DFT results

Compound, Space group, Method, Calculated electronic band gap [eV]
K2Cd(N3)4, C2/m, DFT (r2SCAN), 3.31
Al2Si4O11, P1, DD-r²SCANH, 10.39
Rb3YBr6, P21/c, hybrid DFT (HSE06), 5.80
KGeCl3, P212121, hybrid DFT (HSE06), 4.79
TlAg3O3, P21/c, DFT (r2SCAN), 0.00
SrHI, P4/nmm, HSEsol, 3.99
GdCoSn, Pnma, DFT (PBE), 0.00
CsPbF3, R-3c, r²SCAN+rVV10, 3.10
Gd3Pd3Sb2As, P3m1, DFT (r2SCAN), 0.38
Ba2SiS4, Pnma, r²SCANh, 3.81
Rb3ZnF5, P4/mmm, hybrid DFT (HSE06), 6.76
YWB4, Pbam, DFT (r2SCAN), 0.29